Calculated properties

Hf2Pd3Ag (P4mm) by PET-OMat-S (machine-learned potential) => single-crystal elastic constant C44 59.34 GPa, Poisson's ratio νH in the Hill approximation 0.349, speed of sound (longitudinal, polycrystalline) 4.080 km/s, isotropic aggregate VS 1.963 km/s, Debye temperature from elastic constants 253.0 K
SrPdSb (P-6m2) by PET-OMAD-S (machine-learned potential) => single-crystal elastic constant C44 25.32 GPa, Poisson's ratio νH in the Hill approximation 0.333, speed of sound (longitudinal, polycrystalline) 3.496 km/s, isotropic aggregate VS 1.751 km/s, Debye temperature from elastic constants 196.9 K
NaAgPbSnCl6 (R3) by PET-OMat-S (machine-learned potential) => single-crystal elastic constant C44 5.14 GPa, highest zone-center phonon frequency of the computed cell 215.8 cm-1, enthalpy of mixing ΔH_mix from the R3 end members Na2PbSnCl6 and Ag2PbSnCl6 3.619 meV/atom, Poisson's ratio νH in the Hill approximation 0.401, speed of sound (longitudinal, polycrystalline) 2.549 km/s, isotropic aggregate VS 1.038 km/s
KGaO2 (I-42d) by PET-OMAD-S (machine-learned potential) => single-crystal elastic constant C44 37.69 GPa, Poisson's ratio νH in the Hill approximation 0.316, speed of sound (longitudinal, polycrystalline) 5.070 km/s, isotropic aggregate VS 2.632 km/s, Debye temperature from elastic constants 355.3 K
ordered Cd0.2Zn0.8Te (R3m) by Stillinger-Weber (force field) => single-crystal elastic constant C44 17.44 GPa, Poisson's ratio νH in the Hill approximation 0.321, speed of sound (longitudinal, polycrystalline) 3.682 km/s, isotropic aggregate VS 1.890 km/s, Debye temperature from elastic constants 204.1 K
MgGa2 (R-3m) by DFT-PBEsol => single-crystal elastic constant C44 26.47 GPa, ħω_p (directional average) 7.468 eV, ωp (basal plane) 7.969 eV, intraband plasma energy for polarisation parallel to the c axis 6.347 eV, ρ0λ averaged over transport directions 8.921 10⁻¹⁶ Ω m², ρλ perpendicular to the c-axis 7.886 10⁻¹⁶ Ω m²
CsRb2As (Fm-3m) by HSE12s => single-crystal elastic constant C44 9.99 GPa, Poisson's ratio νH in the Hill approximation 0.312, speed of sound (longitudinal, polycrystalline) 2.486 km/s, isotropic aggregate VS 1.299 km/s, Debye temperature from elastic constants 127.0 K
Ti3IrPdIn3 (P-6) by PET-MAD-S 1.6 (machine-learned potential) => single-crystal elastic constant C44 64.16 GPa, Poisson's ratio νH in the Hill approximation 0.300, speed of sound (longitudinal, polycrystalline) 4.613 km/s, isotropic aggregate VS 2.463 km/s, Debye temperature from elastic constants 313.2 K
Cd2ZnS2Te (P3m1) by PET-OMAD-S (machine-learned potential) => single-crystal elastic constant C44 16.03 GPa, Poisson's ratio νH in the Hill approximation 0.351, speed of sound (longitudinal, polycrystalline) 3.859 km/s, isotropic aggregate VS 1.850 km/s, Debye temperature from elastic constants 209.8 K
MnFe2Co3 (P4/mmm) by MACE-MPA-0 (machine-learned potential) => single-crystal elastic constant C44 138.8 GPa, Poisson's ratio νH in the Hill approximation 0.286, speed of sound (longitudinal, polycrystalline) 6.469 km/s, isotropic aggregate VS 3.544 km/s, Debye temperature from elastic constants 517.5 K
In5P2As2Sb (I-4m2) by DFT-PBEsol => single-crystal elastic constant C44 34.22 GPa, Poisson's ratio νH in the Hill approximation 0.297, Vickers hardness (empirical model) 3.975 GPa, speed of sound (longitudinal, polycrystalline) 4.135 km/s, isotropic aggregate VS 2.220 km/s, Debye temperature from elastic constants 242.4 K
CsCl-type ScCu by DFT-PBEsol => single-crystal elastic constant C44 53.00 GPa, Poisson's ratio νH in the Hill approximation 0.307, speed of sound (longitudinal, polycrystalline) 5.348 km/s, isotropic aggregate VS 2.822 km/s, Debye temperature from elastic constants 368.4 K
chalcopyrite MgGeAs2 by DFT-r2SCAN => single-crystal elastic constant C44 42.06 GPa, highest zone-center phonon frequency of the computed cell 294.6 cm-1, Poisson's ratio νH in the Hill approximation 0.290, speed of sound (longitudinal, polycrystalline) 4.891 km/s, isotropic aggregate VS 2.662 km/s, Debye temperature from elastic constants 303.8 K
Ge2Sb2Se5 (R3m) by r2SCAN+rVV10 => single-crystal elastic constant C44 13.86 GPa, Poisson's ratio νH in the Hill approximation 0.284
MgIn2HfO6 (R3) by DFT-PBEsol => single-crystal elastic constant C44 65.90 GPa, highest zone-center phonon frequency of the computed cell 653.6 cm-1, Poisson's ratio νH in the Hill approximation 0.311, speed of sound (longitudinal, polycrystalline) 5.875 km/s, isotropic aggregate VS 3.074 km/s, Debye temperature from elastic constants 446.4 K
Rb2NaLiSe2 (P-4m2) by SevenNet-l3i5 (machine-learned potential) => single-crystal elastic constant C44 10.30 GPa, Poisson's ratio νH in the Hill approximation 0.265, speed of sound (longitudinal, polycrystalline) 3.228 km/s, isotropic aggregate VS 1.826 km/s, Debye temperature from elastic constants 195.2 K
La2CuAg (R3m) by DFT-PBEsol => single-crystal elastic constant C44 11.11 GPa
BaAuZnIn (R3m) by PET-OMAD-S (machine-learned potential) => single-crystal elastic constant C44 12.55 GPa, Poisson's ratio νH in the Hill approximation 0.348, speed of sound (longitudinal, polycrystalline) 2.868 km/s, isotropic aggregate VS 1.384 km/s, Debye temperature from elastic constants 154.5 K
Ga2AlN2Sb (P3m1) by MACE-MPA-0 (machine-learned potential) (remark: doubtful: the cell is unstable against strain in DFT) => single-crystal elastic constant C44 8.94 GPa, Poisson's ratio νH in the Hill approximation 0.316
Hg3SSeTe (P3m1) by PET-OMat-S (machine-learned potential) => single-crystal elastic constant C44 10.84 GPa, Poisson's ratio νH in the Hill approximation 0.351, speed of sound (longitudinal, polycrystalline) 2.779 km/s, isotropic aggregate VS 1.330 km/s, Debye temperature from elastic constants 140.9 K
Pb2SrS3 (P-3m1) by PET-OMAD-S (machine-learned potential) => single-crystal elastic constant C44 43.23 GPa, Poisson's ratio νH in the Hill approximation 0.277, speed of sound (longitudinal, polycrystalline) 3.769 km/s, isotropic aggregate VS 2.093 km/s, Debye temperature from elastic constants 233.7 K
Ta5W4 (P-3m1) by PET-MAD-S 1.6 (machine-learned potential) => single-crystal elastic constant C44 52.80 GPa, Poisson's ratio νH in the Hill approximation 0.352, speed of sound (longitudinal, polycrystalline) 3.799 km/s, isotropic aggregate VS 1.813 km/s, Debye temperature from elastic constants 236.2 K
Cd4HgSe2Te3 (R3m) by Stillinger-Weber (force field) => single-crystal elastic constant C44 19.84 GPa, Poisson's ratio νH in the Hill approximation 0.297, speed of sound (longitudinal, polycrystalline) 3.460 km/s, isotropic aggregate VS 1.860 km/s, Debye temperature from elastic constants 196.1 K
BaLaNi2Bi2 (P-3m1) by SevenNet-l3i5 (machine-learned potential) => single-crystal elastic constant C44 19.86 GPa, Poisson's ratio νH in the Hill approximation 0.361, speed of sound (longitudinal, polycrystalline) 3.017 km/s, isotropic aggregate VS 1.405 km/s, Debye temperature from elastic constants 156.9 K
Cu3Ir4Ga2 (P-3m1) by MACE-MPA-0 (machine-learned potential) => single-crystal elastic constant C44 59.27 GPa, Poisson's ratio νH in the Hill approximation 0.371, speed of sound (longitudinal, polycrystalline) 4.496 km/s, isotropic aggregate VS 2.038 km/s, Debye temperature from elastic constants 286.8 K
ordered InP0.5Sb0.5 (R3m) by PET-MAD-S 1.6 (machine-learned potential) => single-crystal elastic constant C44 21.50 GPa, Poisson's ratio νH in the Hill approximation 0.300, Vickers hardness (empirical model) 3.601 GPa, speed of sound (longitudinal, polycrystalline) 3.980 km/s, isotropic aggregate VS 2.126 km/s, Debye temperature from elastic constants 227.3 K
MgLaIr2Ge2 (P-3m1) by SevenNet-l3i5 (machine-learned potential) => single-crystal elastic constant C44 42.38 GPa, Poisson's ratio νH in the Hill approximation 0.329, speed of sound (longitudinal, polycrystalline) 3.912 km/s, isotropic aggregate VS 1.976 km/s, Debye temperature from elastic constants 248.6 K
BeCuP (P63mc) by SevenNet-l3i5 (machine-learned potential) => single-crystal elastic constant C44 12.08 GPa, Poisson's ratio νH in the Hill approximation 0.332, speed of sound (longitudinal, polycrystalline) 5.566 km/s, isotropic aggregate VS 2.795 km/s, Debye temperature from elastic constants 389.7 K
CuPbBi (F-43m) by DFT (LDA) => single-crystal elastic constant C44 7.26 GPa, Poisson's ratio νH in the Hill approximation 0.394, speed of sound (longitudinal, polycrystalline) 2.866 km/s, isotropic aggregate VS 1.199 km/s, Debye temperature from elastic constants 139.7 K
Pt2CuGa (I4/mmm) by PET-OMAD-S (machine-learned potential) => single-crystal elastic constant C44 78.15 GPa, Poisson's ratio νH in the Hill approximation 0.346, speed of sound (longitudinal, polycrystalline) 4.286 km/s, isotropic aggregate VS 2.081 km/s, Debye temperature from elastic constants 290.6 K
Zr2Pt2AlSb (I-42d) by PET-OMat-S (machine-learned potential) => single-crystal elastic constant C44 69.64 GPa, Poisson's ratio νH in the Hill approximation 0.296, speed of sound (longitudinal, polycrystalline) 4.864 km/s, isotropic aggregate VS 2.619 km/s, Debye temperature from elastic constants 315.4 K
ordered CaTe0.25Se0.75 (R-3m) by PET-OMat-S+D3(BJ) (machine-learned potential) => single-crystal elastic constant C44 41.14 GPa, Poisson's ratio νH in the Hill approximation 0.227, speed of sound (longitudinal, polycrystalline) 4.747 km/s, isotropic aggregate VS 2.820 km/s, Debye temperature from elastic constants 310.8 K